Simulation summary

formula; symmetry; theory; remark; result
tetragonal LaCdBiO; P4/nmm, #129; PBE; -; "D_calc 8.10 g/cm3; energy relative to the most stable decomposition products 40 meV/atom; energy of cohesion 4.29 eV/atom"
rhombohedral Cs3SbBr6; R-3, #148; DD-RSH-CAM with spin-orbit coupling; -; calculated lowest direct band-to-band transition energy minus band gap in DD-RSH-CAM 0.04 eV
LuRuGe; Pnma; r2SCAN; -; "D_calc 10.84 g/cm3; energy relative to the most stable decomposition products 33 meV/atom; energy of cohesion 5.59 eV/atom; density of states at the Fermi level 0.77 per eV per atom"
orthorhombic Be2HCl3; Cmcm, #63; r2SCAN+rVV10; -; "D_calc 1.67 g/cm3; energy relative to the most stable decomposition products 40 meV/atom; energy of cohesion 3.60 eV/atom"
Ni2Pt2Cd; I4/mmm; r2SCAN; -; magnetic moment 0.00 Bohr magnetons per atom
monoclinic YBS3; P2_1, #4; r2SCANh; -; volume 22.9 Å³ per atom
cubic cesium hexafluoroantimonate (CsSbF6); Fm-3m, #225; r2SCAN; -; E_form -2.77 eV/atom
hexagonal Zr5Zn3; P6_3/mcm, #193; r2SCAN; -; magnetic moment 0.00 Bohr magnetons per atom
rhombohedral Cu3ScO6; R-3m, #166; r2SCAN; -; E_form -1.20 eV/atom
tetragonal U3Fe2C5; I4/mmm, #139; r2SCAN; -; E_form -0.16 eV/atom
rhombohedral Na4BaP2; R-3m, #166; LAK; -; calculated electronic band gap 1.78 eV
tetragonal CsCdP; P4/nmm, #129; PBE; -; "D_calc 4.89 g/cm3; energy of cohesion 1.99 eV/atom"
hexagonal K7Mn2O6I3; P-6, #174; r2SCAN; -; magnetic moment 0.00 Bohr magnetons per atom
CoNiBe2; P4/mmm; r2SCAN; -; "D_calc 6.59 g/cm3; energy relative to the most stable decomposition products -1 meV/atom; energy of cohesion 4.59 eV/atom; density of states at the Fermi level 0.39 per eV per atom"
Nb3NiB4; Pmmm; PBE; -; volume 10.6 Å³ per atom
YInS2; R-3m; r2SCAN+rVV10; -; E_form -1.63 eV/atom
CoMnPN3; Cc; HSE06; -; calculated electronic band gap 2.62 eV
KCu3S2; P-3m1; r2SCAN; -; E_form -0.60 eV/atom
monoclinic TmMoO4Cl; C2/m, #12; HSE06; 4f levels left out; calculated lowest direct bandgap 4.15 eV
C3O3N3Br3; Fmm2; rev-vdW-DF2; -; E_form -0.24 eV/atom
orthorhombic Pt3B2; Pbcn, #60; r2SCAN; -; bulk modulus B_0 242 GPa
orthorhombic potassium manganese chloride (KMnCl3); Imma, #74; HSE06; -; calculated electronic band gap 5.40 eV
MnAuF5; P-1; r2SCAN+U; -; "D_calc 5.58 g/cm3; density of states at the Fermi level 0.141 per eV per atom"
monoclinic Na3Mg2SbO6; C2/m, #12; r2SCAN; -; "D_calc 4.23 g/cm3; energy relative to the most stable decomposition products -39 meV/atom; energy of cohesion 4.44 eV/atom"